Computed values

crystal; symmetry; case; functional; result
Ag₃CuIn₂; Pm; -; PET-OMat-S (machine-learned potential); "Hill shear modulus 20.27 GPa; modulus of elasticity (Hill average) 55.91 GPa; ν (Hill average) 0.379; vL (polycrystal) 3.362 km s⁻¹; polycrystalline shear wave velocity 1.483 km s⁻¹; Debye characteristic temperature from elastic data 188.3 K"
KLiS₂Zn; I4̄m2; -; TASK; calculated E_gap 4.39 eV
C₆Mo₃Si₂Ti; P3m1; ε_[0001] = +0.75%, uniaxial; MACE-MPA-0 (machine-learned potential); wavenumber of the lowest-lying optical phonon at the Brillouin zone centre (negative if imaginary) -122.2 cm^-1
CrLiSe₂; R3m; -; r2SCAN+rVV10; net magnetization 0.75 Bohr magnetons per atom